Within r²SCAN molecular dynamics, the recoil ejection of H from the surface of Ru(0001), with a full layer of H in fcc hollows (outward normal impulse on an outermost hydrogen atom bound to the surface via 3 ruthenium neighbors, recoil energy 2.982 eV, one trajectory in a 1.01 nm² simulation cell at 0 K) is found to have a ΔE_pot at 2.33 fs of 0.59 eV, a ΔE_pot at 5.17 fs of 1.71 eV, a ΔE_pot at 9.47 fs of 2.50 eV and a ΔE_pot at 14.95 fs of 2.72 eV.
atomic Cl adsorbed on fluorinated rutile TiO2(110), with 5.2 terminal F and 5.2 bridging F per nm² (coverage of 0.87 nm⁻²) was studied in r²SCAN+rVV10 (remark: a self-trapped state could be lower; the gap nearly closes, so it's sensitive to the cell and method; the surface is metastable, as it has a lower form; a bond of the surface opens), where its net QTAIM charge of the adsorbate equals -0.45 e, its vacuum level shift ΔE_vac due to adsorption equals -0.17 eV and its absolute net spin population of the adsorbate from Hirshfeld analysis equals 0.00 Bohr magnetons.
Within r2SCAN, an added Mo atom in a-Ga₂O₃ (charge state +4, averaged over cells) (remark: a learned potential made the glass; a saddle is unconfirmed) is found to have a Bader charge of Mo at the transition state of migration of 2.23 e, a M_tot (migration transition state) of 2 Bohr magnetons, a d_min(Mo–X), X = any atom, migration saddle point of 1.85 Å and a strain energy of the amorphous host at the migration saddle point of 10.93 eV.
Within detailed balance with unit sticking on optB88-vdW//rev-vdW-DF2, CH₃/Ir(211) (remark: the same calculation in rev-vdW-DF2 missed its lab check on binding energies) is found to have a log10(k_d/s⁻¹) for desorption at 200 °C of -10.4, a log10(k_d/s⁻¹) for desorption at 300 °C of -5.7 and a log10(k_d/s⁻¹) for desorption at 400 °C of -2.5.
A Zn atom (bonded to 4 O; 3.22 Å from the defect) at an O vacancy holding two H (charge 0; as two H on metals; the missing O was bonded to 2 In and 2 Zn; nearest metals Zn at 2.0 Å, In at 2.1 Å, In at 2.2 Å, Zn at 2.5 Å and Zn at 3.4 Å) in amorphous phase of In-Ga-Zn-O with 2:1:1 cation stoichiometry was studied in r2SCAN (remark: such values missed their lab check; a learned potential made the glass), where its ⁶⁷Zn quadrupolar coupling constant C_Q equals 14.8 MHz and its quadrupolar asymmetry parameter η_Q equals 0.52.
Within r²SCAN+rVV10, the etch step (*Ge)3GeCl + HF(g) → (*Ge)2GeClF + *GeH (HF breaking the Ge-Ge back bond) on Cl-covered Ge(111) with one adatom bound to each topmost Ge (1.25 nm² slab model) (remark: not checked against measurements) is found to have an E_ads = E(surface + reactant) − E(surface) − E(reactant) of -0.17 eV and a ΔE (separated reactants → product) of 0.91 eV.
Within ωB97M-V//ωB97X-D3(BJ), the gas-phase reaction MoO2Br2 + SiF(OH)(OSiH3)2 → MoO(OSiF(OSiH3)2)(OH)Br2 (second reactant: a molecular model of a silanol beside a fluoride; surface modeled: silica) is found to have an Eckart-barrier tunneling enhancement factor at the highest saddle point at 100 °C of 4.4, an Eckart-barrier tunneling enhancement factor at the highest saddle point at 200 °C of 2.3, an Eckart-barrier tunneling enhancement factor at the highest saddle point at 300 °C of 1.8 and an Eckart-barrier tunneling enhancement factor at the highest saddle point at 400 °C of 1.5.
the gas-phase ion-pair formation e⁻ + YCl2(NHMe) → YCl2⁻ + NHMe⁺ (rearranged) + e⁻ was studied in PBE0-D3(BJ)//ωB97X-D3(BJ) (remark: not checked against measurements), where its thermochemical onset at 0 K equals 8.62 eV.